Computed values

compound  system  theory  remark  log10(A / s⁻¹) for the reaction from the adsorbed state at 250 °C  log10 k_fwd (k_fwd in s⁻¹, adsorbed reactant) at 250 °C
bare Ru(0001)  reaction Ru(dmbd)(CO)3 → C9H9O3Ru* + H* (by C-H scission; Ru(dmbd)(CO)3 = tricarbonyl(2,3-dimethylbutadiene)ruthenium) at a full inhibitor layer of butanethiol (bound by BuSH → C4H9S* + ½ H2; 5.7 per nm²), 1.57 nm² cell, gas at 10 Pa  transition-state theory on r2SCAN+rVV10  not checked against measurements; a structure isn't fully relaxed; from a constrained structure, not a true saddle; with estimated vibrations  11.7  -53.8
dried non-crystalline SiO2 featuring exposed, strained Si sites and free OH groups at an areal density of 1.4 nm⁻²  reaction O-H* + PH3 → O-PH2* + H2, 1.45 nm² cell, gas at 10 Pa  transition-state theory on r2SCAN+rVV10  this method missed its lab check on sticking probabilities; one patch of a glass that a learned potential made; other bonds change too; the slab has a lower form; with estimated vibrations  11.4  -19.1
amorphous HfO2 with 6.7 OH per nm²  reaction O-H* + Hf(MeCp)2Me2 → O-Hf(MeCp)2Me* + CH4 (Hf(MeCp)2Me2 = dimethylbis(methylcyclopentadienyl)hafnium) at a full inhibitor layer of aniline (bound by aniline + OH* → C6H6N* + H2O; 4.2 per nm²), 1.19 nm² cell, gas at 10 Pa  transition-state theory on r2SCAN+rVV10  not checked against measurements; crowded by its periodic images; from a constrained structure, not a true saddle; one patch of a glass that a learned potential made; with estimated vibrations  11.3  -37.1
β-Si3N4(0001) surface terminated with 6.0 OH nm⁻² and 6.0 NH nm⁻²  reaction O-H* + HfCp2Me2 → O-Hf(C5H5)Me2* + CpH (HfCp2Me2 = bis(cyclopentadienyl)dimethylhafnium), 1.50 nm² cell, gas at 10 Pa  transition-state theory on r2SCAN+rVV10  this method missed its lab check on sticking probabilities; the slab has a lower form; with estimated vibrations  12.0  -3.5